| Compound | Space group | Theory | Remark | Binding energy of the lowest direct exciton [eV] | Refractive index at 589 nm with excitons |
|---|---|---|---|---|---|
| Lu2C2N4O | C2/c | HSE06+BSE | doubtful | 0.605 | 2.242 |